{"compound": "NbMo₂ReS₈ (niobium molybdenum rhenium sulfide)", "space_group": "P3m1", "method": "PBE+D3(BJ)", "density [g/cm³]": 5.768, "mean distance to the nearest neighbour [Å]": 2.412, "lattice constant a [Å]": 3.197, "lattice constant c [Å]": 23.67, "mean distance from the Nb site to its 6 nearest neighbours [Å]": 2.443}
{"compound": "ZrTi₂Ni₂Si₃ (zirconium titanium nickel silicide)", "space_group": "Pm", "method": "GGA-PBEsol", "density [g/cm³]": 5.657, "mean distance to the nearest neighbour [Å]": 2.374, "lattice constant a [Å]": 4.622, "lattice constant b [Å]": 3.678, "lattice constant c [Å]": 6.732, "β of the conventional cell [°]": 94.75}